{"formula": "hexagonal YSi₂", "xc": "r2SCAN+rVV10", "ΔH_f [eV per atom]": -0.57}
{"formula": "Fe3Ir8", "sg": "C2/m", "xc": "DFT-r2SCAN", "ΔH_f [eV per atom]": -0.10}
{"formula": "Bi₂TeS₂", "sg": "R3m", "xc": "HSE06+D3", "ΔH_f [eV per atom]": -0.35}
{"formula": "ScCrTeO₆", "sg": "P3̄1c", "xc": "DFT-r2SCAN", "ΔH_f [eV per atom]": -2.27}
{"formula": "GeAs₂Te₄", "sg": "R3̄m", "xc": "DFT-r2SCAN", "ΔH_f [eV per atom]": 0.02}
{"formula": "GeVO4", "sg": "I41md", "xc": "r2SCAN+U", "ΔH_f [eV per atom]": -2.20}
{"formula": "Li₄SnSe₄", "sg": "Pmn2₁", "case": "no spin", "xc": "r2SCANh", "ΔH_f [eV per atom]": -1.13}
{"formula": "SrNdCrO₄", "sg": "I4mm", "xc": "DFT-HSE06", "ΔH_f [eV per atom]": -2.95}
{"formula": "KY(SeO₃)₂", "sg": "Pnma", "xc": "DFT-r2SCAN", "ΔH_f [eV per atom]": -1.94}
{"formula": "ZrTi2O", "sg": "Cc", "xc": "DFT-r2SCAN", "ΔH_f [eV per atom]": -1.47}
{"formula": "SrLaZnRuO6", "sg": "F-43m", "xc": "DFT-r2SCAN", "ΔH_f [eV per atom]": -2.34}
{"formula": "CaAs₂P", "sg": "P1̄", "xc": "r2SCAN+rVV10", "ΔH_f [eV per atom]": -0.69}